Computed values

When SiP2 (C2) is calculated with r2SCAN+rVV10, the net magnetization is 0.00 μB/atom.
We ran r2SCAN on Na2HgSnS4 (Pc) and found that its net magnetization is 0.00 μB/atom.
We ran r2SCAN on Au3In2Bi (R-3m, no. 166) and found that its net magnetization is 0.00 μB/atom.
We ran r2SCAN+rVV10 on EuICl (Pnma, no. 62) and found that its net magnetization is 2.33 μB/atom.
When Pd5Be2Tl (P4/mmm, no. 123) is calculated with r2SCAN, the net magnetization is 0.00 μB/atom.
We ran r2SCAN+rVV10 on ThCCl (P-3m1) and found that its net magnetization is 0.00 μB/atom.
We ran r2SCAN+rVV10 on Cs3CdBrCl4 (I4/mcm, no. 140) and found that its net magnetization is 0.00 μB/atom.
When LiMnMoF6 (P-31c, no. 163) is calculated with r2SCAN, the net magnetization is 0.22 μB/atom.